Si2N2O (space group Cmc2_1), O on the N site, charge -1, C1 symmetry, atom: the defect's O, with 2 Si as neighbours; RPBE at r²SCAN's lattice; highest local vibrational mode (LVM) frequency with only this atom allowed to move 917 cm^-1
zinc-blende GaAs (space group F-43m), P at the Ga position, charge +1, Td symmetry, atom: the defect's P, with 4 As as neighbours; r2SCAN meta-GGA (remark: the cell may be too small); highest local vibrational mode (LVM) frequency with only this atom allowed to move 268 cm^-1; Einstein wavenumber along the intermediate principal axis (all other atoms fixed) 268 cm^-1; lowest principal Einstein frequency of the atom with the rest of the lattice held fixed 267 cm^-1
beta-Si3N4 (space group P6_3/m), pair made of B at the Si position and Si on the N site, charge +1, C1 symmetry, atom: the defect's B, with 3 N and 1 Si as neighbours; r2SCAN meta-GGA; highest local vibrational mode (LVM) frequency with only this atom allowed to move 868 cm^-1; Einstein wavenumber along the intermediate principal axis (all other atoms fixed) 819 cm^-1; lowest principal Einstein frequency of the atom with the rest of the lattice held fixed 555 cm^-1
diamond cubic Si (space group Fd-3m), Al at a substitutional site, charge -1, Td symmetry, atom: the defect's Al, with 4 Si as neighbours; RPBE at r²SCAN's lattice; highest local vibrational mode (LVM) frequency with only this atom allowed to move (64-site supercell, single-k-point sampling) 348 cm^-1